First-principles data

| Crystal | Space group | System | Theory | Remark | Result |
|---|---|---|---|---|---|
| 4H-CSi | - | Ge at the Si position neighboring an interstitial H atom, 4H polytype, charge +1, Cs symmetry, local vibrational mode: the 2nd highest of 2, a bend or wag of H across its bond to C | RPBE at r²SCAN's lattice | - | ν_harm 923 1/cm |
| amorphous In-Ga-O with In:Ga = 1:1 | - | O atom (neighbours Ga at 1.85 Å (which has 4 O), Ga at 1.86 Å (3 O), In at 2.19 Å (5 O); 2.88 Å from the defect) at an O vacancy (charge +1; the missing O was bonded to 3 Ga; nearest metals Ga at 1.8 Å, Ga at 2.0 Å, Ga at 2.5 Å, In at 3.4 Å and Ga at 3.9 Å) | HSE06 on r²SCAN geometries | not checked against measurements; a learned potential made the glass; it may ionize in a larger cell; this form is never the stable one in HSE06 | ¹⁷O isotropic hyperfine coupling constant -96.0 MHz; ¹⁷O hyperfine principal value (smallest in magnitude) -88.0 MHz; oxygen-17 principal hyperfine parameter A of intermediate magnitude -88.0 MHz; ¹⁷O hyperfine principal value (largest in magnitude) -112 MHz |
| isolated neutral Ba–Au atom pair | - | lowest electronic state found, relative to the separate atoms | scalar-relativistic r²SCAN | not checked against measurements | interaction energy at a separation of 0.4 Å 9198.5 eV; interaction energy at a separation of 0.45 Å 6440.5 eV; interaction energy at a separation of 0.5 Å 4664.1 eV; interaction energy at a separation of 0.6 Å 2593.5 eV; interaction energy at a separation of 0.7 Å 1495.9 eV; interaction energy at a separation of 0.8 Å 905.4 eV |
| Ce-substituted Pca2₁ Hf₀.₂₅Zr₀.₇₅O₂, 6.25% of cation sites | - | stress-free, one quasi-random Zr23Hf7Ce2O64 cell, uniform polarization reversal through the tetragonal structure | DFT-LDA | the same calculation in r2SCAN+rVV10 missed its lab check; real films switch at far lower fields | intrinsic coercive field for forward switching, from the steepest slope of the energy path 10.0 MV/cm; ideal coercive field from the steepest point of the switching energy profile, backward 9.5 MV/cm |
| alpha-Al₂O₃ | R3̄c, No. 167 | N at the O position neighboring an O monovacancy, charge +3, atom: Al with 3 O at 1.75 to 1.76 Å and 1 N at 1.80 Å, 1.8 Å from the defect | r²SCAN ΔSCF | such values missed their lab check, which had only other elements | Al 2p core-level binding energy shift from the defect-free crystal 0.73 eV; initial-state contribution to the Al 2p core-level shift relative to the perfect crystal 0.71 eV; final-state term of the Al 2p CLS (referenced to the defect-free bulk) 0.02 eV |
| reaction MoO2(acac)2* + O* → MoO2(acac)* + CH3C(O)2CHC(CH3)O* on Mo(321) | - | acac: acetylacetonate | harmonic transition-state theory on optB88-vdW//rev-vdW-DF2 | the same calculation in rev-vdW-DF2 missed its lab check on barriers; the barrier may be far too high, as the path may not begin at the reactant's lowest pose; only an estimate, as no saddle converged | log10(kf/s⁻¹) at 200 °C, per site at unit coverages -9.8; log10(kf/s⁻¹) at 300 °C, per site at unit coverages -6.0; log10(kf/s⁻¹) at 400 °C, per site at unit coverages -3.2; log₁₀(k_−1/s⁻¹), reverse step, per site with θ = 1 for each reacting adsorbate, T = 300 °C -12.4 |
| Cu native-oxide surrogate, Cu₂O(100) with 5.6 bridging OH per square nanometer | - | reaction O-H* + Hf(NMe2)4 → O-Hf(NMe2)3* + HNMe2 (Hf(NMe2)4 = tetrakis(dimethylamido)hafnium) at a full inhibitor layer of 3-hexyne (bound by hexyne + H* → C6H11*; 2.8 per nm²), 1.43 nm² cell | r²SCAN+rVV10 | not checked against measurements | apparent barrier (transition state vs. separated reactants) 1.08 eV; activation barrier relative to the adsorbed state 1.67 eV; energy change of reaction from isolated reactants to adsorbed products 0.97 eV; ΔEr for non-interacting reactants going to non-interacting products 0.37 eV |
| low-density amorphous structure of InGaZnO₄ at 4.75 grams per cubic centimetre | - | O atom (of a hydroxyl; neighbours In at 2.22 Å (which has 5 O), In at 2.27 Å (5 O), In at 2.33 Å (5 O); H at 0.980 Å; 0.98 Å from the defect) at an O vacancy holding two H (charge +2; as one H on metal and a hydroxyl; the missing O was bonded to 2 In, 1 Ga and 1 Zn; nearest metals Ga at 1.9 Å, In at 2.2 Å, In at 2.6 Å, Zn at 2.6 Å and Zn at 3.5 Å) | LAK on r²SCAN geometries | such values missed their lab check; a learned potential made the glass | ¹⁷O QCC (C_Q) -5.58 MHz; EFG asymmetry parameter η 0.65 |
| Si(100)-(2×1), with one NH2 and one H on each dimer, and every NH2 on the same side of the row | - | loss peak (mostly the symmetric N-H stretch of NH2 bonded to Si) in the infrared difference spectrum (after less before, reacting groups only, field normal to the surface, 20 cm-1 line width) of the step N-H* + MoO2Cl2 → N-MoO2Cl* + HCl, 1.2 nm² cell | r²SCAN+rVV10 | the product may have lower forms | ν̃_harm 3477 1/cm |
| amorphous multicomponent oxide with In, Ga and Zn cations in a mole ratio of 1:1:2 | - | In atom (bonded to 6 O at 2.13 to 2.23 Å), defect-free, quenched sample 4 | r²SCAN | such values missed their lab check, which had only other elements; a learned potential made the glass | QCC C_Q for In-115 -73 MHz; EFG asymmetry parameter η 0.13 |
| reaction SiH₂Cl₂(a) → SiHCl₂(a) + H(a) on IrSi(011), Si termination, b < a < c axis convention | - | - | harmonic transition-state theory on RPBE//rev-vdW-DF2 | - | log₁₀(k_−1/s⁻¹), reverse step, per site with θ = 1 for each reacting adsorbate, T = 300 °C 0.0; log10 of the reaction probability per incident gas molecule at 300 °C -7.2 |
| monoclinic HfO2 | P21/c | Sn on Hf's site next to interstitial H, charge 0, spin 1/2, about C1 symmetry, nucleus: Hf with 7 O at 2.06 to 2.23 Å, 3.95 Å from the atom with the most spin | PBEsol on HSE06 geometries | this charge is never the stable one; the isotropic part lacks core polarization | ¹⁷⁷Hf Fermi contact hyperfine interaction 8.20 MHz; dipolar ¹⁷⁷Hf hyperfine coupling constant T (A∥ = a_iso + 2T) 0.83 MHz |
| reaction CH₂OH* → CHOH* + H* on Ru/Si-terminated CsCl-type RuSi(110) | - | - | RPBE//rev-vdW-DF2 | not checked against measurements | ΔE_rxn (species adsorbed separately) 0.04 eV |
| fluorinated wurtzite ZnO(101̄0) with 11.9 F/nm² | - | reaction Zn* + 2 F* + NH3(g) → Zn vacancy + ZnF2(NH3)(g) at a top Zn atom (originally bonded to 4 F and 1 O), 1.34 nm² cell | rev-vdW-DF2//r²SCAN+rVV10 | not checked against measurements; the surface is metastable, as it has a lower form | overall reaction energy, normalized per atom removed 1.38 eV |
| Si vacancy defect near the (110) Si/SiO₂ interface | - | 2.9 Å into the Si from interface 1, at a site bonded to 4 Si | HISS | one site in one model; the same calculation in HSE06 missed its lab check | ε(0/-1) − E_VBM, Si 0.94 eV |
| O interstitial in amorphous In-Ga-O (In:Ga = 2:1) | - | at a site where it rests at charge 0 as a peroxide ion, with O bonded to Ga at 1.96 Å, Ga at 2.23 Å, and O bonded to Ga at 1.96 Å, In at 2.28 Å | r²SCAN | a learned potential made the glass; not checked against measurements, and a related check on crystals missed; one site in one model | (0/2−) CTL above the VBM 0.90 eV |
| polar orthorhombic (Pca21) HfO2 with Ca on 3.12% of the cation sites and Nb on 6.25% of the cation sites | - | stress-free, one quasi-random Hf29Nb2CaO64 cell, single domain, axis 1 the long one and 3 along the polarization as counted from fluorite | r²SCAN | not checked against measurements | e33 -1.26 C/m2; e31 -2.03 C/m2; e32 -1.52 C/m2; e15 -0.30 C/m2; e24 0.69 C/m2 |
| O-site Cl dopant in amorphous InGaZnO (In/Ga/Zn = 2/2/1) | - | charge -1, as a chloride ion, with two electrons trapped near it, with Cl bonded to Zn at 2.35 Å, In at 2.59 Å, In at 2.75 Å | r²SCAN | a learned potential made the glass; in a larger cell the conduction band may take its electrons | highest harmonic vibrational frequency of the defect atoms (host fixed) 243 1/cm; Bader charge of that Cl -0.69 e |
| clean m-WO₃(001) | - | etch step CH3Cl(g) → CH3 (on 1 O) + Cl (on 1 W) (CH3Cl breaking its C-Cl bond), 1.08 nm² cell | transition-state theory on HSE06-D3(BJ)//r²SCAN+rVV10 | not checked against measurements | log10 of the rate per vacant site in s⁻¹ for barrier crossing from the gas phase, 1 Torr and 25 °C -24.7; log10 of the rate per vacant site in s⁻¹ for barrier crossing from the gas phase, 1 Torr and 250 °C -13.6; log10 of the rate per vacant site in s⁻¹ for barrier crossing from the gas phase, 1 Torr and 600 °C -7.5; log10 k_ads→TS (s⁻¹) at 25 °C, adsorbed state as reactant -24.1; log10 k_ads→TS (s⁻¹) at 250 °C, adsorbed state as reactant -8.6; log10 k_ads→TS (s⁻¹) at 600 °C, adsorbed state as reactant -0.4 |
| polar orthorhombic (Pca21) ZrO2 with La on 6.25% of the cation sites and compensating vacancies on 1.56% of the O sites, with the dopants filling adjacent cation planes in turn, normal to the polar phase's c axis | - | stress-free, Zr30La2O63 cell, uniform polarization reversal with oxygen crossing the cation planes, through Pbcm | HSE06 on r²SCAN+rVV10 geometries | not checked against measurements | ΔEsw (switching barrier) 138.1 meV per formula unit |
| orthorhombic Hf0.5Zr0.5O2(100) on amorphous SiO2 | - | Hf atom (bonded to 7 O at 2.06 to 2.46 Å; 2.0 Å from the defect's centre; 1.4 Å into the orthorhombic Hf0.5Zr0.5O2 from the interface) at an O vacancy (charge +2; 0.3 Å into the orthorhombic Hf0.5Zr0.5O2 from the interface) in a stack | HSE06 ΔSCF | atoms' shifts narrowly missed their lab check; one small model of the interface; the alloy is an ordered stand-in; includes a wider rearrangement of the stack; atoms move off their sites; the defect has rebonded away from its first site; the frozen core made Hf's shifts 21% too large in test molecules | core-level Hf 4f binding-energy shift (relative to the mean line inside the orthorhombic Hf0.5Zr0.5O2 without the defect) 0.88 eV |
| Mo3Si | Pm-3n | Ge on Mo's site | PBEsol + defect scattering theory | not checked against measurements | residual resistivity increase per at.% of defects, dilute limit 16.9 μΩ cm per at.% |
| Ti(0001)-supported Co6 cluster | - | unreacted with the surface | GGA-PBEsol | the same calculation in r2SCAN+rVV10 missed its lab check; a larger cell may hold a lower, longer shape; the program warned about an electronic state; the slab's magnetism may be an artefact; the heaped form may be barely stable, or a saddle; its magnetic state differs between methods | energy of the heaped or upright form less the flat-lying form 1.52 eV |
| gaseous TiEt | - | name: ethyltitanium | CCSD(T)//ωB97X-D3(BJ) | not checked against measurements | vertical ionization energy 6.29 eV; adiabatic ionization energy (rearranged cation) 5.97 eV; VEA 0.85 eV; AEA 0.89 eV; E(neutral) − E(anion) at the anion's equilibrium geometry 0.90 eV |